Simulation summary

According to HISS, Cd2Pb2S3Te (No. 6) (+4.5% uniaxial strain along [010]) has a calculated band gap of 1.98 eV.

At the DFT-PBEsol level, In7P4As3 (R3m) shows a volume of 26.6 Å³ per atom.

At the Stillinger-Weber (force field) level, hexagonal cadmium(II) sulfide (+2% uniaxial strain along [0001], other dimensions held) shows an energy relative to the unstrained cell of 3.731 meV/atom and a uniaxial stress, positive in tension of 2.364 GPa.

At the rev-vdW-DF2 level, Al2Rh3La (No. 191) shows an elastic constant C33 of 244.1 GPa, an elastic constant C44 of 67.96 GPa, a Poisson's ratio (Hill average) of 0.277, a longitudinal speed of sound in a polycrystal of 5.478 km/s, a transverse speed of sound in a polycrystal of 3.042 km/s and an elastic Debye temperature of 387.2 K.

According to DFT-PBEsol, Ni2PtSi4 (No. 166) (at 3 GPa) (remark: without LO-TO splitting) has a highest zone-center phonon frequency of 395 cm⁻¹.

At the HSE12 level, L12 tantalum trialuminide shows a calculated band gap of 0.00 eV. Experiment gives TaAl3 (I4/mmm) a band gap of 0 eV (metallic, no gap).

At the rSCAN level, LaPd2Al (R-3m) shows a density of states within about 0.2 eV of the Fermi level of 0.555 states/eV per atom and a mean Fermi velocity of 5.419 10⁵ m/s.

According to PET-OMAD-S (machine-learned potential), Zn2MgO3 (No. 156) has a volume of 11.8 Å³ per atom.

At the r2SCAN+rVV10 level, NiInSn (I4/mmm) shows a density of states within about 0.2 eV of the Fermi level of 0.345 states/eV per atom.

At the hybrid DFT (HSE06) level, L12 Ir3Ti (No. 221) (remark: without LO-TO splitting) shows a highest zone-center phonon frequency of 205 cm⁻¹.

At the DFT (r2SCAN) level, Bi2Lu5LaO6 (No. 8) shows a formation energy of -2.97 eV per atom.

At the DFT-PBEsol level, Ru3Zr5 (No. 123) (-2.25% uniaxial strain along [110]) shows a lowest optical phonon at the zone centre (negative if imaginary) of 60.23 cm⁻¹.

At the DFT-PBEsol level, Sr3Fe2O5 (Immm) (at 6 GPa) (remark: doubtful; without LO-TO splitting) shows a highest zone-center phonon frequency of 623 cm⁻¹.

According to DFT-PBEsol, Ga4PSb3 (No. 8) (-2.4% biaxial strain in the (001) plane) has a density of states within about 0.2 eV of the Fermi level of 0.037 states/eV per atom, an energy relative to the unstrained cell of 10.57 meV/atom and a mean in-plane stress, positive in tension of -2.778 GPa.

According to DFT (LDA), zinc-blende ZnS (F-43m) (+2.25% shear strain between [110] and [001]) has an energy relative to the unstrained cell of 1.528 meV/atom and a shear stress of 1.158 GPa.

According to DFT (r2SCAN), Ca3AsClBr2 (No. 123) (remark: without LO-TO splitting) has a highest zone-center phonon frequency of 220 cm⁻¹.